Simulation summary

Calculations on Al8Pt2Rh3Co (Cm, monoclinic) with TM (remark: doubtful: it includes the strain energy of another functional's geometry) yield a ΔHf of -0.79 eV/atom.